| formula | space group | system | method | E − E(Imma ordering) [meV/atom] |
|---|---|---|---|---|
| SnMgO₂ | #74 | atomic ordering with Imm2 symmetry | GGA-PBE | -0.002 |